Simulation summary

Crystal, Symmetry, Theory, E_f [eV per atom]
Ag3LaZr2, P4/mmm, BEEF-vdW, -0.01
Rb3RhClF5, Cm, r2SCAN meta-GGA, -2.43